r2SCAN+SOC predicts that Cu2YLaO2S2 in P4mm has an intrinsic σ/τ along the a axis at 900 K of 7e-05 ×10¹⁸ per Ω m s and an intrinsic c-axis conductivity per unit relaxation time (σc/τ) at T = 900 K of 1.6e-05 ×10¹⁸ per Ω m s.
r2SCAN+rVV10 predicts that HgC4N3H5Cl2 in P21/m has a principal EFG component Vzz at the Hg site of 27.4 ×10²¹ V/m², an EFG asymmetry parameter η at the Hg site of 0.86, an absolute value of the nuclear quadrupole coupling constant of mercury of 256 MHz and a highest zero-field quadrupole resonance frequency of the Hg nuclei of 143 MHz.
r2SCAN+SOC gives electrons as charge carriers in NbYN2 in P63/mmc (remark: The undoped crystal's own electrons and holes change the coefficient by 10 μV/K or more up to 10¹⁹ per cm³ at 300 K, up to 10¹⁹ at 600 K and up to 10²⁰ at 900 K, and the second set's often at heavier doping and lower temperature too. Those values, of which some even have their sign reversed, hang on the gap, and on giving electrons and holes the same relaxation time. r2SCAN usually makes a gap too narrow. HSE06 gives these bands a gap of 0.35 eV) a maximum PF/τ at 600 K of 29 ×10¹⁰ W/(m K² s).
r2SCAN+rVV10 predicts that Au2Rb3CsP2 in Pm has a principal EFG component Vzz at the Au site of -59.6 ×10²¹ V/m² and an EFG asymmetry parameter η at the Au site of 0.01.
r²SCAN predicts that GaAuSr in P-6m2 has a principal EFG component Vzz at the Au site of 37.9 ×10²¹ V/m² and an EFG asymmetry parameter η at the Au site of 0.00.
r²SCAN predicts that the 193Ir Mössbauer spectrum of NbFeIrAl in F-43m has a Mössbauer quadrupole splitting of iridium of -0.24 mm/s, a principal EFG component Vzz at the Ir site of -1.54 ×10²¹ V/m² and an EFG asymmetry parameter η at the Ir site of 0.00.
r²SCAN gives Au2KCs3O in Immm a principal EFG component Vzz at the Au site of -2.12 ×10²¹ V/m² and an EFG asymmetry parameter η at the Au site of 0.67.
r²SCAN gives the Sr_{La}-N_{O} associate in rhombohedral AlLaO3 in R-3c an association energy for N_{O}^{4+} + Sr_{La}^{-} ⇌ (N_{O}-Sr_{La})^{3+} (energy cost of separating the pair) of 0.37 eV.
r²SCAN gives Co4PdPt4 in I4/mmm a principal EFG component Vzz at the Pt site of -6.07 ×10²¹ V/m² and an EFG asymmetry parameter η at the Pt site of 0.44.
r2SCAN+rVV10 with HSE06 band edges gives the tetragonal Cu2ZnGeSe4(101)/orthorhombic TlI(010) heterojunction (remark: this method missed its lab check) a conduction band step from TlI to Cu2ZnGeSe4 of -0.57 eV.
r²SCAN gives TiPu3Na4S8 in C2/m a magnetization of 0.52 T.
r2SCAN+rVV10 predicts that tetragonal TaP(001) deposited on cubic TiW(100) [bcc (100)] (remark: the work of separation and contact potential missed their lab checks) has an interface separation energy of 5.32 J/m2 and a work function of TaP minus that of TiW of 0.67 eV.
r2SCAN+U shifted to the HSE06 gap predicts that Na2NiRhF8 in Cmmm has a calculated excess of the optical onset over the energy gap of 0.03 eV.
r²SCAN predicts that HgAuPd4As in P4/mmm has an absolute value of the nuclear quadrupole coupling constant of mercury of 19.3 MHz and a highest zero-field quadrupole resonance frequency of the Hg nuclei of 9.63 MHz.
r2SCAN with hybrid band edges gives the ML WS2/a-Sc0.7La0.3O1.5 interface (remark: a learned potential made the glass; this method failed its lab check) a valence band discontinuity (hole barrier) of 0.416 eV.
r2SCAN+rVV10 with dielectric-dependent hybrid r2SCAN band edges predicts that the tetragonal MgSiAs2(001)/tetragonal ZnSnP2(100) heterojunction, coincidence cell 3 (remark: not checked against measurements) has a valence band step from ZnSnP2 to MgSiAs2 of -0.09 eV and a conduction band step from ZnSnP2 to MgSiAs2 of 0.10 eV.
r2SCAN with HSE06 band edges predicts that a C_{O} center in theta-Al2O3 (site 4i at 0.5 0 0.76, in the growth that favours it most) (remark: further charges may be stable) has an energy of formation for net charge +2 with the electron chemical potential at the VBM of 0.25 eV.
r2SCAN+U predicts that Cr3Co3Te2O16 in Cm has an enthalpy of formation of -1.4 eV/atom.
r²SCAN gives BaSr4Ir in C2/m a principal EFG component Vzz at the Ba site of 1.73 ×10²¹ V/m², an EFG asymmetry parameter η at the Ba site of 0.02, an absolute value of the nuclear quadrupole coupling constant of barium of 9.85 MHz, a highest zero-field quadrupole resonance frequency of the Ba nuclei of 4.93 MHz, a principal EFG component Vzz at the Ir site of -11.2 ×10²¹ V/m² and an EFG asymmetry parameter η at the Ir site of 0.26.
r2SCAN+SOC gives Tc2VO8 in C2/m a magnetocrystalline anisotropy coefficient of 0.27 MJ/m³ and a magnetic anisotropy ΔE of 0.27 meV per magnetic atom.
r2SCAN+rVV10 predicts that BaAu2P in I-4m2 has an absolute value of the nuclear quadrupole coupling constant of gold of 606 MHz, a highest zero-field quadrupole resonance frequency of the Au nuclei of 324 MHz, a principal EFG component Vzz at the P site of 0.06 ×10²¹ V/m² and an EFG asymmetry parameter η at the P site of 0.00.
r2SCAN+SOC gives Pd9Nb2Y in P4/mmm a μ_orb of Nb (spins ∥ c) of -0.040 Bohr magnetons.
r2SCAN+SOC gives Pd5Mn4Mg in Pmmm a magnetocrystalline anisotropy coefficient of 0.17 MJ/m³ and a magnetic anisotropy ΔE of 0.039 meV per magnetic atom.
r²SCAN predicts that Ca5Ge2Bi in I4/mcm has a magnetic moment per atom of 0.0 Bohr magnetons per atom.